HfPt2Se6 (C2/m) | r²SCAN+D3(BJ) | orientationally averaged effective hole mass (harmonic average): 0.648 m0 | median photon energy hν for optical transitions: 2.957 eV
SnBr2I2 (C2/c), at 1 GPa | r²SCAN+D3(BJ) (remark: doubtful) | orientationally averaged effective hole mass (harmonic average): 1.680 m0
SrZrTeO6 (P312), at 9 GPa | HLE17 (remark: doubtful) | orientationally averaged effective hole mass (harmonic average): 6.721 m0
RbTlIn2Cl4 (P2/m, monoclinic) | MN15-L (remark: doubtful) | orientationally averaged effective hole mass (harmonic average): 0.405 m0
Rb2CaHgF6 (Fm-3m, cubic) | rMS-RPBEl | orientationally averaged effective hole mass (harmonic average): 1.824 m0
Sr2HfPtO6 (Fm-3m), at 10 GPa | GGA-PBEsol (remark: doubtful) | orientationally averaged effective hole mass (harmonic average): 1.540 m0
PbMg2Zn2SeTe4 (Cm), on the lattice of HgMg2Zn2SeTe4 | GGA-PBEsol | orientationally averaged effective hole mass (harmonic average): 0.359 m0
Mg2V2O7 (magnesium pyrovanadate) (P-1, triclinic) | r²SCAN (remark: doubtful) | orientationally averaged effective hole mass (harmonic average): 2.515 m0